DFT results

HSE06 gives the (100) surface of Ga3Al2Sb5 [C2] (14.5 Å film) a CBM depth below vacuum of 4.28 eV. PBEsol+D3 predicts that SrLaAgSTe2 [Cmcm] has a calculated direct gap Eg,dir of 1.285 eV. MACE-MPA-0 (machine-learned potential) predicts that Co2Si2W [I4/mmm, No. 139] has a minimum optical phonon frequency ω_min at the Γ point (imaginary modes negative) of 67.53 1/cm. r²SCAN gives a (001)-oriented O8Ti3W surface [Immm, No. 71] (10.0 Å thick) an average nearest-neighbor distance ⟨dNN⟩ of 1.906 Å, a separation of the film's two opposite outermost atomic planes of 9.127 Å and a shortest interatomic contact of 1.805 Å. r2SCAN+D3(BJ) gives a 2D sheet of HfNbS8Sn2 [Pm, No. 6] (number of layers: 1) a cleaving energy of 0.33 J m⁻². PBEsol gives Co substituting for Fe in FeLiO3 [R-3, No. 148] (1 of 8 replaced) a net magnetic moment of the simulation cell (spin only) of 1 μ_B and a maximum atom-resolved spin moment of 2.096 μ_B. PBEsol gives a (11-20)-oriented Al5Ni surface [P-3m1, No. 164] (5.6 Å thick) a work function Φ of 4.22 eV. TASK gives a (100)-oriented O2Sr surface [Immm, No. 71] (10.5 Å thick) a VBM depth below vacuum of 2.89 eV. r²SCAN gives a (11-20) surface slab of AgInTi (around 9 angstroms thick, outermost silver swapped out for magnesium) (remark: doubtful) a work function Φ of 3.80 eV. SevenNet-l3i5 (machine-learned potential) gives Hf substituting for Ti in C15 Cr2Ti (1 of 8 replaced) a ΔE_sub of 0.13 eV. EV93 gives FeO [Fm-3m] a magnetic moment per atom of 2.00 μB per atom. r²SCAN predicts that a neutral Pb vacancy (site 4 of 6) in Pb6SSe2Te3 [P3m1] (36-atom cell) has an average nearest-neighbor outward relaxation at the defect site of -0.005 Å and a max. displacement of host atoms of 0.138 Å.